Simulation summary

## NbYO4 (#141)
HSE06 results
calculated smallest direct gap: 5.686 eV
experimental value: NbYO4 (C2/c): band gap 4.1 eV

## AlGa4InN6 (#156)
HSE06 results
calculated smallest direct gap: 2.237 eV

## ordered ZnSn0.5Si0.5Sb0.5As1.5 (#1)
HISS+SOC results
calculated smallest direct gap: 1.298 eV
hole mass (harmonic mean over directions): 0.152 m_e

## Ba2PBr (R-3m)
HSE06 results
calculated smallest direct gap: 1.870 eV

## ZrS2 (R-3m), -0.5% biaxial strain in the (0001) plane
rVV10 results
calculated smallest direct gap: 1.444 eV

## TlVF6 (R-3m)
GW (G₀W₀@r²SCAN) results
calculated smallest direct gap: 6.359 eV

## Cs4ZnP2 (R-3m)
HSE06 results
calculated smallest direct gap: 1.810 eV

## CdBa2B2O6 (#12), +3% [010] uniaxial strain
GW (G₀W₀@HSE06) results
calculated smallest direct gap: 5.913 eV

## rhombohedral Al4C3 (#166), -0.5% [1-100] uniaxial strain
HSE06 results
calculated smallest direct gap: 2.918 eV

## ordered CuBS1.5Se0.5 (#5), +1% (001) biaxial strain
HSE06 results
calculated smallest direct gap: 2.629 eV

## COS (R3m), at 3 GPa
r²SCANh results
calculated smallest direct gap: 5.711 eV

## AuYBa2O6 (#225)
DD-r²SCANH results
calculated smallest direct gap: 3.773 eV

## Zn2MgS3 (#31)
vdW-DF-cx+U results
calculated smallest direct gap: 2.750 eV

## AlCsC2S6 (#148)
HSE06 results
calculated smallest direct gap: 1.915 eV

## Hg2MgSe2Te (#8)
r²SCAN0 results
calculated smallest direct gap: 1.602 eV

## BaHfSb2O8 (C2/m), on the lattice of BaHfAs2O8
HSE06 results
calculated smallest direct gap: 4.233 eV

## CuInSe2 (P-4m2), -1.5% biaxial strain in the (001) plane
HSE06 results
calculated smallest direct gap: 0.737 eV
experimental value: unstrained CuInSe2 (chalcopyrite, I-42d): band gap 1.0 eV (298 K)

## In2CdSiO6 (#146)
PBEsol results
calculated smallest direct gap: 1.606 eV

## PbGeO4 (#113), keeping the SnGeO4 lattice
PBEsol results
calculated smallest direct gap: 0.201 eV

## CdLi2I4 (#111), -1.2% (001) biaxial strain
B1WC results
calculated smallest direct gap: 3.562 eV

## InTlThF6 (#174), +1.5% (0001) biaxial strain
N12 results
calculated smallest direct gap: 2.885 eV

## SnMg2S3O (#8), sheared by +3.6% between the [001] and [010] axes
PBEsol results
calculated smallest direct gap: 0.315 eV

## BeBa2N2 (#139), +1.5% [100] uniaxial strain
HSE06 results
calculated smallest direct gap: 1.621 eV

## BeZn2Te3 (Imm2)
GAM results
calculated smallest direct gap: 1.519 eV